Calculated properties

crystal, symmetry, case, method, remark, result
Hf4CoBi2, I4/mcm, -, PBEsol, -, density of states within about 0.4 eV of the Fermi level 0.757 states/eV per atom; shear modulus (Hill average) 56.30 GPa; Young's modulus (Hill average) 140.4 GPa; elastic constant C11 156.4 GPa; elastic constant C12 49.41 GPa; elastic constant C13 56.90 GPa
CsScGeBr6, P312, "(11-20) surface plane, t_film = 10.5 Å", HSE06, -, computed smallest direct gap 3.890 eV
MgCdZn2O4, I-4, "N substitutional on O, 1 out of 16", LDA, -, net spin moment of the cell 1 μB; largest spin moment on one atom 0.592 μB
paramontroseite VO2, -, "(100) surface plane, t_film = 4.6 Å", WC, -, net moment 0.33 μB/atom
SrPt3Si2, P63/mmc, "neutral Si on the Pt site (12-fold site), vs. pure elements, 36 atoms/cell", r2SCAN, doubtful, defect formation energy 1.39 eV
TiMo2TaS8, P-6m2, "neutral S on the Mo site, simulation box of 36 atoms", rVV10, -, density of states within about 0.4 eV of the Fermi level 0.403 states/eV per atom
Ag2Cr2SiS6, C2/m, "(010) surface plane, t_film = 15.4 Å", WC, not the ground state, net moment 0.55 μB/atom
ScInGa2O6, Cm, "S substitutional on O (next to 3 Ga), 1 out of 18", LDA, doubtful: it includes the strain energy of another functional's geometry, substitution energy 1.90 eV
Mo8AlCdGe2C4, Imm2, -, HSE06, -, computed band gap 0.00 eV
SrMgAu2Ge2, P-3m1, "(11-20) surface, 8.9 Å film", TM, doubtful: it includes the strain energy of another functional's geometry, surface energy 1.00 J/m2
Cr4Al, I4/m, -, r2SCAN, -, density of states within about 0.2 eV of the Fermi level 0.594 states/eV per atom
Zr2AuZn, I4/mmm, -, PBEsol, -, density of states within about 0.4 eV of the Fermi level 0.916 states/eV per atom
Al2BP2As, I-4m2, "(100) surface plane, t_film = 7.3 Å", HSEsol, doubtful: it includes the strain energy of another functional's geometry, surface energy 0.91 J/m2
HfZr2TiN4, P-6m2, "(11-20) surface plane, t_film = 6.2 Å", r²SCAN+SOC, -, density of states within about 0.2 eV of the Fermi level 0.475 states/eV per atom
La2Zn4SnGe3, C222, "Al substituting for Ge (4-fold site), 1 in 9", optPBE-vdW, doubtful: it includes the strain energy of another functional's geometry, substitution energy -0.20 eV
BaZnGa, P-6m2, "neutral Zn self-interstitial, simulation box of 24 atoms", r2SCAN, -, density of states within about 0.4 eV of the Fermi level 0.674 states/eV per atom